Simulation summary

With HSE, we obtain for K2MoOBr5 (I4mm) an atomic volume of 31.8 Å^3/atom.
Calculations on Rb₂KTeH (No. 123) (uniaxially strained by +1% along [100]) with r2SCAN+D3(BJ)-ATM yield an atomic volume of 33.1 Å^3/atom.
With GGA-PBEsol, we obtain for NbZr₂CN₂ (No. 107) an atomic volume of 11.6 Å^3/atom.
With HISS+SOC, we obtain for PtGeTe (Pmn21) an atomic volume of 21.0 Å^3/atom.
Calculations on Hg2Zn3SSe4 (R3m) with vdW-DF-C09 yield an atomic volume of 24.2 Å^3/atom.
Calculations on AgCd₂AlSe₄ (No. 121) with MN15 yield an atomic volume of 26.3 Å^3/atom.
Calculations on Ba₂IrZnN (No. 123) (uniaxially strained by +1% along [110]) with GGA-PBEsol yield an atomic volume of 24.4 Å^3/atom.
With r²SCAN, we obtain for CdZn₃Se₃Te (No. 156) (uniaxially strained by -0.75% along [112̄0]) an atomic volume of 25.5 Å^3/atom.
With LDA, we obtain for NOClF₄ (No. 108) (external pressure of 4.5 GPa) an atomic volume of 11.2 Å^3/atom.
With GGA-PBEsol, we obtain for Na2MgZrSe4 (P2/m) an atomic volume of 22.6 Å^3/atom.
Calculations on ScGa4AlN6 (P3m1) with GGA-PBEsol yield an atomic volume of 11.7 Å^3/atom.
With GGA-PBEsol, we obtain for MgSbSeSI (No. 12) an atomic volume of 25.4 Å^3/atom.
With r²SCAN, we obtain for ZnCrF₆ (No. 148) (uniaxially strained by -1.2% along [0001]) an atomic volume of 11.9 Å^3/atom.
Calculations on InNiF6 (R-3) (+1.5% uniaxial strain along [0001]) with GGA-PBEsol (remark: doubtful) yield an atomic volume of 12.6 Å^3/atom.
Calculations on In2AlAs3 (P-3m1) with LDA yield an atomic volume of 20.8 Å^3/atom.
Calculations on YTaGa (No. 129) with r²SCAN yield an atomic volume of 21.8 Å^3/atom.